Simulation summary

- rhombohedral Zn3RhMg2 (space group R-3m): DFT-r2SCAN wavelength of the dip in reflectivity 450 nm, reflectance R(λ_dip) 51 %
- orthorhombic AlPd3Ca3 (space group Cmcm): DFT-r2SCAN CIELAB lightness L* 78, CIELAB red-green coordinate a* 10, color parameter b* 8, C* value in CIELAB color space 13
- NaPu(SO4)2 (space group I-4): DFT-r2SCAN S–O nearest-neighbor distance 1.48 Å, Pu–O nearest-neighbor distance 2.50 Å, Na–O nearest-neighbor distance 2.52 Å
- orthorhombic PtSr2O4 (space group Cmce): DFT-r2SCAN Pt–O nearest-neighbor distance 2.02 Å, Sr–O nearest-neighbor distance 2.44 Å
- trigonal Pd2IrSb6 (space group P-31m): DFT-r2SCAN interband imaginary permittivity ε″ at 3 eV 18, interband imaginary permittivity ε″ at 5 eV 6.6
- Sr2Ge2Bi (space group Cmmm): r2SCAN+rVV10 CIELAB lightness L* 69, CIELAB red-green coordinate a* -1, color parameter b* -7, C* value in CIELAB color space 7
- monoclinic PaFeKO5 (space group C2/c): r2SCAN+U magnitude of the Fe spin magnetic moment with spin-orbit coupling 3.19 μ_B
- tetragonal La2SrTe4 (space group I-42d): r2SCAN+rVV10 volume 33.0 A^3/atom